We ran r2SCAN meta-GGA on Cr on Pb's site in PbZrO3 (space group Pbam) (on the 4g site with 4 O neighbours at a mean 2.50 Å) and found that its distance from the Cr atom to its nearest neighbour, O (charge +4) is 1.65 Å, its displacement of the Cr atom from the lattice site (charge +4) is 0.77 Å, its distance from the Cr atom to its nearest neighbour, O (charge +3) is 1.55 Å, its displacement of the Cr atom from the lattice site (charge +3) is 0.96 Å, its distance from the Cr atom to its nearest neighbour, O (charge +1) is 1.88 Å and its displacement of the Cr atom from the lattice site (charge +1) is 1.13 Å.
We ran HSE06 hybrid DFT on yttrium-site chromium in YAG (Y₃Al₅O₁₂) and found that its distance from the Cr atom to its nearest neighbour, O (charge +2) is 1.90 Å, its displacement of the Cr atom from the lattice site (charge +2) is 0.59 Å, its distance from the Cr atom to its nearest neighbour, O (charge +1) is 1.96 Å, its displacement of the Cr atom from the lattice site (charge +1) is 0.49 Å, its distance from the Cr atom to its nearest neighbour, O (charge 0) is 1.98 Å and its displacement of the Cr atom from the lattice site (charge 0) is 0.56 Å.